Relaxed structures from a DFT study of interstitial H at the As core of the perfect 60° dislocation in GaAs (F-43m)

They can include metastable forms and reference structures, such as a clean host or a free molecule. Learned potentials proposed many of the starting structures, and made any amorphous part.

The defect in the dipole's cell (As288Ga288H, charge +1), relaxed in r2SCAN:
577
Lattice="18.9511 -19.7375 -0.8986 22.6495 19.7375 0.508 0 0 16.0337" pbc="T T T"
As 24.824 -0.433 -0.226
As 11.226 -0.823 -0.071
As 23.017 -3.708 0.013
Ga 18.346 -2.877 -0.002
Ga 25.323 -2.869 0.016
Ga 23.182 -6.171 0.142
As 16.109 -3.755 0.083
As 20.644 -16.856 0.21
Ga 23.02 -16.019 0.209
As 23.188 -13.554 0.237
As 25.606 -10.272 0.232
Ga 20.928 -9.451 0.223
As 20.875 -6.99 0.163
As 27.958 -6.919 0.209
Ga 16.271 -6.201 0.223
As 30.337 -3.434 0.191
Ga 16.124 -16.036 0.269
As 16.277 -13.582 0.327
Ga 25.55 -12.762 0.254
Ga 18.579 -12.74 0.266
As 18.624 -10.284 0.267
Ga 27.952 -9.437 0.274
Ga 30.3 -5.99 0.274
Ga 14.071 -9.489 0.385
As 14.015 -7.065 0.387
Ga 11.648 -3.2 0.397
As 11.786 -10.292 0.51
Ga 32.878 -2.738 0.495
Ga 9.464 -6.399 0.619
As 7.151 -7.062 0.723
As 9.434 -4.01 0.742
As 40.428 -0.435 0.664
As 33.504 -0.318 0.739
Ga 35.915 0.445 0.694
As 36.463 2.868 0.838
Ga 5.169 -2.859 0.876
Ga 1.197 0.446 1.048
Ga 32.139 3.968 1.008
Ga 34.445 7.038 0.96
As 5.705 -0.432 1.072
Ga 8.104 0.36 1.115
As 8.819 2.755 1.144
As 29.904 3.109 1.144
As 32.132 6.356 1.06
Ga 27.562 7.07 1.24
Ga 29.81 10.267 1.163
H 10.93 -0.267 1.308
Ga 11.36 3.481 1.302
As 11.314 6.017 1.26
Ga 13.657 6.931 1.335
As 13.658 9.45 1.279
As 27.519 9.49 1.257
Ga 25.331 13.588 1.34
Ga 25.447 3.742 1.414
As 18.41 6.157 1.412
As 25.314 6.186 1.354
Ga 20.717 6.986 1.406
As 20.671 9.446 1.378
Ga 16.005 10.275 1.352
Ga 22.975 10.282 1.352
As 23.028 12.739 1.381
As 16.064 12.762 1.356
Ga 18.425 13.558 1.398
As 25.502 16.043 1.419
As 16.262 2.845 1.473
As 23.212 2.86 1.506
Ga 18.569 3.694 1.497
As 18.622 16.022 1.459
Ga 20.996 16.865 1.466
As 14.436 -0.527 1.574
Ga 16.686 0.399 1.665
Ga 23.622 0.422 1.734
As 21.365 -0.44 1.752
As 28.274 -0.358 1.776
As 19.522 -3.715 2.025
Ga 21.799 -2.88 1.987
As 26.605 -3.656 2.065
Ga 14.942 -2.936 2.06
Ga 28.95 -2.77 2.123
Ga 30.27 0.903 2.068
Ga 19.536 -16.02 2.223
Ga 22.038 -12.731 2.243
As 22.093 -10.266 2.23
Ga 24.423 -9.451 2.227
As 17.423 -7.013 2.228
As 24.389 -6.976 2.163
Ga 19.701 -6.171 2.159
Ga 26.716 -6.136 2.188
As 17.202 -16.883 2.259
As 19.709 -13.562 2.263
Ga 15.182 -12.733 2.345
As 29.118 -10.313 2.298
Ga 17.485 -9.461 2.276
As 31.476 -6.884 2.31
As 15.202 -10.298 2.374
Ga 12.873 -6.282 2.412
As 12.763 -3.858 2.414
Ga 10.64 -9.529 2.537
Ga 33.855 -6.12 2.456
As 34.016 -3.636 2.506
As 10.613 -7.127 2.597
Ga 36.452 -2.861 2.57
As 36.972 -0.431 2.687
Ga 39.354 0.422 2.678
Ga 6.07 -6.216 2.753
Ga 8.45 -3.106 2.802
Ga 32.573 0.73 2.787
As 6.151 -3.781 2.855
Ga 35.464 3.788 2.862
As 35.541 6.21 2.943
As 2.273 -0.412 3.045
As 33.173 3.085 2.981
As 9.032 -0.736 3.109
Ga 4.646 0.445 3.083
As 5.202 2.87 3.109
Ga 7.645 3.631 3.148
Ga 30.997 7.112 3.088
As 30.965 9.514 3.145
Ga 28.762 3.903 3.166
As 7.758 6.119 3.165
As 28.719 6.31 3.227
Ga 10.135 6.899 3.245
As 12.676 2.72 3.332
As 24.112 9.456 3.348
Ga 12.488 10.324 3.263
Ga 26.393 10.303 3.278
As 26.422 12.739 3.327
As 26.599 2.914 3.424
Ga 15.001 3.65 3.436
As 14.883 6.131 3.362
As 21.885 6.161 3.415
Ga 17.213 6.973 3.403
Ga 24.163 7.007 3.362
As 17.182 9.448 3.365
Ga 19.512 10.266 3.382
As 19.572 12.731 3.399
Ga 21.901 13.565 3.395
Ga 24.431 16.891 3.44
Ga 13.162 0.258 3.477
As 19.77 2.861 3.526
Ga 22.045 3.706 3.496
As 22.098 16.024 3.46
As 17.896 -0.442 3.719
Ga 20.161 0.414 3.713
Ga 27.044 0.498 3.727
As 24.824 -0.433 3.782
As 23.016 -3.707 4.022
Ga 18.339 -2.877 4.005
Ga 25.323 -2.869 4.025
As 16.101 -3.749 4.091
As 20.645 -16.857 4.219
Ga 23.021 -16.02 4.219
As 23.188 -13.555 4.246
As 25.607 -10.272 4.242
Ga 20.928 -9.451 4.232
As 20.875 -6.99 4.172
As 27.958 -6.918 4.217
Ga 16.269 -6.194 4.23
Ga 23.182 -6.171 4.151
As 30.337 -3.434 4.199
Ga 16.124 -16.036 4.277
As 16.277 -13.582 4.335
Ga 25.55 -12.761 4.265
Ga 18.579 -12.74 4.275
As 18.624 -10.284 4.276
Ga 27.952 -9.436 4.283
Ga 30.3 -5.99 4.283
Ga 14.07 -9.487 4.393
As 14.015 -7.063 4.398
Ga 11.636 -3.017 4.431
As 11.137 -0.641 4.391
As 11.786 -10.291 4.519
Ga 32.878 -2.738 4.504
Ga 9.472 -6.379 4.629
As 7.16 -7.053 4.733
As 40.43 -0.435 4.672
As 33.504 -0.317 4.747
Ga 35.915 0.445 4.702
As 9.47 -3.994 4.756
As 36.463 2.868 4.846
Ga 5.165 -2.857 4.887
Ga 32.14 3.968 5.017
Ga 34.445 7.04 4.969
As 5.708 -0.439 5.083
Ga 8.125 0.348 5.09
Ga 1.2 0.445 5.057
As 32.132 6.357 5.069
As 8.822 2.752 5.151
As 29.904 3.11 5.153
Ga 27.563 7.073 5.249
Ga 29.814 10.276 5.172
Ga 11.357 3.465 5.292
As 11.315 6.011 5.267
Ga 13.653 6.931 5.342
As 13.658 9.45 5.288
As 27.522 9.494 5.266
Ga 25.33 13.588 5.349
Ga 25.448 3.743 5.422
As 18.409 6.157 5.42
As 25.315 6.188 5.363
Ga 20.715 6.985 5.414
As 20.671 9.446 5.386
Ga 16.004 10.275 5.36
Ga 22.975 10.282 5.36
As 23.027 12.738 5.389
As 16.064 12.762 5.364
Ga 18.425 13.558 5.407
As 25.501 16.041 5.428
As 16.258 2.843 5.48
As 23.213 2.861 5.515
Ga 18.562 3.693 5.505
As 18.622 16.022 5.467
Ga 20.996 16.865 5.474
As 14.452 -0.534 5.57
Ga 16.684 0.397 5.68
Ga 23.62 0.423 5.742
As 21.362 -0.439 5.759
As 28.275 -0.357 5.784
As 19.519 -3.714 6.032
Ga 21.796 -2.879 5.995
As 26.605 -3.655 6.074
Ga 14.934 -2.929 6.079
Ga 28.95 -2.77 6.131
Ga 30.27 0.904 6.077
Ga 19.536 -16.02 6.231
As 22.093 -10.266 6.238
Ga 24.422 -9.451 6.235
As 17.421 -7.011 6.235
As 24.389 -6.975 6.171
Ga 19.7 -6.17 6.167
Ga 26.716 -6.135 6.197
As 17.202 -16.883 6.267
As 19.71 -13.562 6.272
Ga 22.038 -12.731 6.251
As 29.118 -10.314 6.306
Ga 17.484 -9.459 6.284
As 31.476 -6.885 6.318
Ga 15.182 -12.732 6.353
As 15.201 -10.297 6.381
Ga 12.869 -6.27 6.417
As 12.752 -3.854 6.402
Ga 10.639 -9.526 6.546
Ga 33.855 -6.12 6.464
As 34.016 -3.636 6.515
As 10.614 -7.126 6.605
Ga 36.452 -2.861 6.578
As 36.972 -0.431 6.695
Ga 39.354 0.421 6.685
Ga 6.071 -6.211 6.761
Ga 8.455 -3.095 6.801
Ga 32.573 0.73 6.795
As 6.156 -3.778 6.862
Ga 35.464 3.788 6.871
As 33.173 3.085 6.989
As 35.541 6.21 6.951
As 9.05 -0.729 7.1
As 2.272 -0.413 7.055
Ga 4.646 0.44 7.087
As 5.202 2.866 7.117
Ga 30.997 7.113 7.096
Ga 7.647 3.626 7.151
Ga 28.762 3.903 7.175
As 7.759 6.115 7.173
As 28.719 6.311 7.235
Ga 10.136 6.897 7.249
As 30.965 9.515 7.153
As 12.67 2.713 7.328
Ga 12.487 10.323 7.271
Ga 26.394 10.304 7.286
As 26.424 12.741 7.335
As 26.599 2.914 7.432
Ga 14.992 3.645 7.439
As 14.881 6.128 7.368
As 21.884 6.161 7.423
Ga 17.21 6.971 7.41
Ga 24.163 7.007 7.371
As 17.181 9.447 7.373
As 24.113 9.456 7.357
Ga 19.51 10.266 7.391
As 19.572 12.731 7.408
Ga 21.9 13.565 7.403
Ga 24.43 16.891 7.448
Ga 13.146 0.246 7.45
As 19.769 2.861 7.534
Ga 22.043 3.706 7.504
As 22.097 16.023 7.468
As 17.9 -0.442 7.73
Ga 20.161 0.415 7.723
Ga 27.044 0.498 7.735
As 24.823 -0.432 7.789
As 23.015 -3.707 8.03
Ga 18.339 -2.877 8.014
Ga 25.321 -2.869 8.033
As 16.102 -3.751 8.101
As 20.644 -16.857 8.227
Ga 23.021 -16.021 8.224
As 25.607 -10.273 8.25
Ga 20.927 -9.45 8.24
As 20.874 -6.989 8.18
As 27.958 -6.919 8.226
Ga 16.269 -6.194 8.239
Ga 23.181 -6.17 8.159
As 30.338 -3.434 8.208
Ga 16.125 -16.037 8.284
As 16.278 -13.583 8.342
As 23.188 -13.556 8.254
Ga 25.551 -12.762 8.271
Ga 18.579 -12.739 8.283
As 18.624 -10.282 8.283
Ga 27.952 -9.437 8.291
Ga 30.3 -5.99 8.291
Ga 14.07 -9.486 8.399
As 14.014 -7.062 8.4
Ga 11.644 -3.021 8.426
As 11.139 -0.647 8.401
As 11.786 -10.291 8.527
Ga 32.878 -2.738 8.512
Ga 9.472 -6.374 8.636
As 7.16 -7.053 8.74
As 40.428 -0.436 8.681
Ga 35.916 0.445 8.711
As 9.472 -3.99 8.758
As 33.505 -0.318 8.755
Ga 5.165 -2.857 8.891
As 36.463 2.868 8.854
Ga 32.14 3.968 9.025
Ga 34.445 7.04 8.977
As 5.709 -0.441 9.091
Ga 8.13 0.336 9.078
Ga 1.197 0.445 9.064
As 32.132 6.357 9.077
As 8.821 2.746 9.158
As 29.904 3.109 9.161
Ga 29.814 10.276 9.18
Ga 11.353 3.46 9.287
As 11.315 6.007 9.273
Ga 13.652 6.929 9.348
Ga 27.563 7.074 9.257
As 13.658 9.448 9.295
As 27.522 9.494 9.274
Ga 25.447 3.743 9.431
As 18.407 6.155 9.428
As 25.315 6.188 9.371
Ga 20.714 6.984 9.422
As 20.67 9.445 9.395
Ga 16.003 10.274 9.368
Ga 22.974 10.281 9.368
As 23.027 12.738 9.397
As 16.064 12.761 9.373
Ga 18.424 13.558 9.415
Ga 25.329 13.587 9.356
As 25.5 16.04 9.436
As 16.255 2.839 9.484
As 23.212 2.861 9.523
Ga 18.559 3.691 9.512
As 18.621 16.022 9.476
Ga 20.995 16.865 9.482
As 14.445 -0.539 9.571
Ga 16.677 0.392 9.685
As 21.366 -0.439 9.767
As 28.274 -0.357 9.792
Ga 23.622 0.423 9.751
As 19.52 -3.715 10.041
Ga 21.796 -2.88 10.004
As 26.604 -3.656 10.081
Ga 14.935 -2.927 10.086
Ga 28.949 -2.77 10.14
Ga 30.27 0.903 10.084
Ga 19.536 -16.02 10.239
As 22.092 -10.266 10.246
Ga 24.422 -9.451 10.243
As 17.421 -7.01 10.244
As 24.389 -6.975 10.179
Ga 19.7 -6.17 10.176
Ga 26.716 -6.136 10.205
As 17.202 -16.883 10.276
As 19.709 -13.562 10.28
Ga 22.037 -12.73 10.258
As 29.118 -10.317 10.315
Ga 17.484 -9.458 10.293
As 31.476 -6.885 10.327
Ga 15.183 -12.735 10.36
As 15.203 -10.301 10.386
Ga 12.871 -6.278 10.421
As 12.757 -3.864 10.401
Ga 33.854 -6.121 10.472
As 34.015 -3.636 10.523
Ga 10.639 -9.528 10.553
As 10.613 -7.128 10.611
Ga 36.452 -2.862 10.587
As 36.972 -0.431 10.704
Ga 39.354 0.422 10.694
Ga 6.07 -6.213 10.768
Ga 8.453 -3.101 10.8
Ga 32.573 0.729 10.803
As 6.154 -3.78 10.868
Ga 35.464 3.787 10.879
As 33.173 3.085 10.997
As 35.541 6.209 10.959
As 9.048 -0.734 11.105
As 2.268 -0.414 11.062
Ga 4.642 0.44 11.087
As 5.201 2.866 11.124
Ga 30.997 7.112 11.104
Ga 7.646 3.625 11.152
Ga 28.762 3.903 11.183
As 7.758 6.114 11.181
As 28.718 6.31 11.244
As 30.964 9.514 11.161
As 12.67 2.713 11.33
Ga 10.137 6.893 11.254
Ga 12.487 10.322 11.278
Ga 26.393 10.303 11.294
As 26.423 12.739 11.343
Ga 13.142 0.25 11.446
As 26.599 2.913 11.441
Ga 14.994 3.644 11.445
As 14.88 6.126 11.375
As 21.884 6.161 11.431
Ga 17.21 6.97 11.418
Ga 24.163 7.007 11.379
As 17.18 9.446 11.381
As 24.112 9.456 11.365
Ga 19.51 10.265 11.399
As 19.571 12.73 11.416
Ga 21.9 13.564 11.411
As 19.769 2.86 11.541
Ga 22.043 3.706 11.512
As 22.095 16.023 11.476
Ga 24.428 16.89 11.454
As 17.905 -0.444 11.731
Ga 20.166 0.415 11.731
Ga 27.044 0.498 11.744
As 24.824 -0.433 11.799
As 23.016 -3.707 12.038
Ga 18.34 -2.878 12.023
Ga 25.322 -2.869 12.041
As 16.099 -3.748 12.111
As 20.644 -16.857 12.236
Ga 23.02 -16.02 12.23
Ga 20.927 -9.451 12.248
As 20.874 -6.99 12.188
As 27.958 -6.919 12.234
Ga 16.27 -6.193 12.248
Ga 23.181 -6.171 12.168
As 30.337 -3.434 12.216
Ga 16.124 -16.036 12.294
As 23.188 -13.555 12.262
Ga 25.55 -12.763 12.278
Ga 18.579 -12.739 12.291
As 18.624 -10.283 12.292
As 25.606 -10.273 12.258
Ga 27.952 -9.438 12.299
Ga 30.3 -5.99 12.3
As 16.277 -13.582 12.352
Ga 14.073 -9.496 12.405
As 14.02 -7.075 12.4
Ga 11.647 -3.036 12.415
As 11.14 -0.661 12.396
As 11.786 -10.293 12.534
Ga 32.878 -2.738 12.521
Ga 9.471 -6.383 12.642
As 7.159 -7.056 12.747
As 40.429 -0.436 12.69
Ga 35.915 0.445 12.719
As 9.472 -3.997 12.757
As 33.504 -0.318 12.764
Ga 5.16 -2.86 12.893
As 36.463 2.868 12.863
Ga 32.139 3.967 13.033
Ga 34.445 7.038 12.985
As 5.698 -0.441 13.096
Ga 8.112 0.343 13.061
Ga 1.198 0.445 13.073
As 32.132 6.356 13.085
As 8.816 2.745 13.165
As 29.904 3.109 13.169
Ga 29.813 10.273 13.187
Ga 11.347 3.456 13.283
As 11.316 6.004 13.282
Ga 27.563 7.072 13.265
As 13.658 9.448 13.304
As 27.521 9.492 13.282
Ga 25.447 3.742 13.439
As 18.408 6.155 13.436
As 25.314 6.187 13.379
Ga 13.654 6.928 13.354
Ga 20.715 6.984 13.43
As 20.67 9.445 13.403
Ga 16.004 10.274 13.376
Ga 22.974 10.281 13.376
As 23.025 12.737 13.405
As 16.064 12.761 13.381
Ga 18.425 13.558 13.423
Ga 25.328 13.586 13.363
As 25.497 16.04 13.443
As 16.258 2.838 13.491
As 23.212 2.861 13.531
Ga 18.563 3.691 13.52
As 18.622 16.022 13.484
Ga 20.996 16.865 13.491
As 14.454 -0.536 13.575
Ga 16.692 0.389 13.686
As 21.365 -0.439 13.777
As 28.274 -0.358 13.801
Ga 23.622 0.422 13.76
As 19.522 -3.715 14.049
Ga 21.798 -2.88 14.012
As 26.605 -3.656 14.09
Ga 14.942 -2.928 14.104
Ga 28.95 -2.77 14.148
Ga 30.27 0.903 14.093
Ga 19.535 -16.019 14.248
As 24.389 -6.976 14.188
Ga 19.701 -6.171 14.185
Ga 26.716 -6.136 14.213
As 17.202 -16.882 14.285
As 19.709 -13.561 14.288
Ga 22.037 -12.731 14.267
As 22.093 -10.266 14.255
As 29.118 -10.317 14.323
Ga 17.484 -9.461 14.301
Ga 24.422 -9.451 14.251
As 17.422 -7.012 14.251
As 31.476 -6.885 14.335
Ga 15.182 -12.733 14.371
As 15.201 -10.298 14.399
Ga 12.878 -6.308 14.42
As 12.767 -3.895 14.386
Ga 33.854 -6.121 14.481
As 34.015 -3.636 14.532
Ga 10.637 -9.533 14.562
As 10.611 -7.133 14.619
Ga 36.452 -2.861 14.595
As 36.972 -0.431 14.712
Ga 39.354 0.422 14.703
Ga 6.066 -6.222 14.775
Ga 8.44 -3.135 14.797
Ga 32.573 0.73 14.812
As 6.139 -3.787 14.875
Ga 35.464 3.787 14.887
As 33.173 3.085 15.006
As 35.541 6.21 14.968
As 8.931 -0.735 15.128
As 2.271 -0.413 15.072
Ga 4.643 0.447 15.096
As 5.2 2.87 15.133
Ga 30.996 7.109 15.112
Ga 7.643 3.625 15.162
Ga 28.762 3.902 15.191
As 7.757 6.114 15.19
As 30.963 9.511 15.169
As 28.718 6.309 15.252
Ga 10.134 6.894 15.262
Ga 12.488 10.322 15.287
Ga 26.392 10.3 15.302
As 12.674 2.761 15.358
As 26.598 2.913 15.449
As 14.885 6.138 15.385
As 21.884 6.16 15.439
Ga 17.217 6.975 15.427
Ga 24.163 7.006 15.387
As 17.182 9.449 15.39
As 24.111 9.454 15.373
Ga 19.512 10.267 15.407
As 19.572 12.732 15.425
As 26.419 12.737 15.351
Ga 21.901 13.565 15.42
Ga 13.314 0.374 15.49
As 19.77 2.86 15.549
Ga 15.02 3.662 15.459
Ga 22.044 3.705 15.52
As 22.097 16.024 15.485
Ga 24.43 16.891 15.464
As 17.901 -0.443 15.744
Ga 20.164 0.415 15.741
Ga 27.044 0.497 15.752
